Simulation summary

1. indium gallium zinc oxide (P2/m), tin-vacancy pair (SnGa–VZn), cation-ordered cell, M = 1 μB at charge +2, M = 0 μB at charge +1: DD-r²SCAN (remark: one charge is never the lowest (negative U); such values missed their lab check) E_rel (q = +2, from the q = +1 geometry) 1.46 eV, Huang-Rhys parameter for charge state +2, from the relaxed geometry of charge state +1 40, effective phonon frequency ħΩ for charge state +2 in the +2/+1 configuration coordinate diagram 33 meV, E_rel (q = +1, from the q = +2 geometry) 1.65 eV, Huang-Rhys parameter for charge state +1, from the relaxed geometry of charge state +2 43, effective phonon frequency ħΩ for charge state +1 in the +2/+1 configuration coordinate diagram 35 meV
2. rutile tin(IV) oxide (P42/mnm), phosphorus replacing oxygen (PO), N↑ − N↓ equivalent to 1 μB at q = +4 and 0 μB at q = +3: DD-r²SCAN (remark: it has rearranged away from the named sites; one charge is never the lowest (negative U); the same atoms are lower as another defect; an unsure charge correction; such values missed their lab check) E_rel (q = +4, from the q = +3 geometry) 0.73 eV, Huang-Rhys parameter for charge state +4, from the relaxed geometry of charge state +3 17, effective phonon frequency ħΩ for charge state +4 in the +4/+3 configuration coordinate diagram 33 meV, effective phonon frequency ħΩ for charge state +3 in the +4/+3 configuration coordinate diagram 29 meV, emission FWHM at 0 K for hole capture in charge state +3 0.46 eV